DFT results

| compound | space group | theory | Hill shear modulus [GPa] | modulus of elasticity (Hill average) [GPa] | Poisson's ratio (Voigt–Reuss–Hill average) | isotropic aggregate VP [km/s] | speed of sound (shear waves, polycrystal) [km/s] |
|---|---|---|---|---|---|---|---|
| orthorhombic HfTi₂Os₃Al₆ | Imm2 | PBEsol | 49.44 | 136.1 | 0.376 | 5.120 | 2.283 |